Calculated properties

r²SCAN predicts that silver on the silicon site (Ag(Si)) in alpha-quartz silica (N↑ − N↓ equivalent to 1 μB at q = -2 and 0 μB at q = -3, higher-lying local minimum at q = -2) (remark: an unsure charge correction; one vibration describes it poorly; such values missed their lab check) has a Huang–Rhys factor S for relaxation in charge state -2 from the geometry of charge state -3 of 81, an effective vibrational energy ħΩ of the charge -2 state along the -2/-3 configuration coordinate of 14 meV, a Huang–Rhys factor S for relaxation in charge state -3 from the geometry of charge state -2 of 41, an effective vibrational energy ħΩ of the charge -3 state along the -2/-3 configuration coordinate of 23 meV and an emission FWHM at 0 K for hole capture in charge state -3 of 0.50 eV.